First-principles data

Q: What does rev-vdW-DF2 give for MoO2Br2 adsorbed on Mo(110) precovered with 3.6 C2H5 per nm² (1.12 nm² cell) (remark: the layer rearranges into a higher form than its reference, and a lower one may exist)?
A: The shortest adsorbate-surface Mo-Mo bond length is 2.33 Å, the shortest adsorbate-to-substrate Br–Mo bond distance is 2.75 Å, the shortest adsorbate-to-substrate O–Mo bond distance is 2.04 Å, the d$_{max}$(Mo-Br) within the adsorbate is 2.68 Å and the d$_{max}$(Mo-O) within the adsorbate is 1.98 Å.